formula; space group; method; result
Rb2Li3AlO4; Ibam; r²SCAN shifted to the HSE06 gap; "refractive index at 589 nm (along a) 1.65; refractive index at 589 nm (along b) 1.65; refractive index at 589 nm (along c) 1.67"
CaZn3V4O12; P-1; r²SCAN+U shifted to the HSE06 gap; "refractive index at 589 nm (at 25° from c) 2.99; refractive index at 589 nm (at 34° from a) 3.02; refractive index at 589 nm (at 66° from c) 3.39"